Simulation summary

r2SCAN on PBEsol geometries gives randomly distributed substitutional Ir on Ni sites in NiSi (nickel monosilicide) (#62) (12.0 per 100 lattice sites, or 24% of the Ni sites) an electronic density of states at the Fermi energy, N(EF) of 0.24 states/(eV atom).
PBEsol + non-self-consistent spin-orbit coupling on rescaled r2SCAN geometries gives a self-supporting film (orientation (010), thickness 1.45 nm) of PtSi (platinum silicide) (#62) (8 atomic layers) an electronic density of states at the Fermi energy, N(EF) of 0.338 states/(eV atom).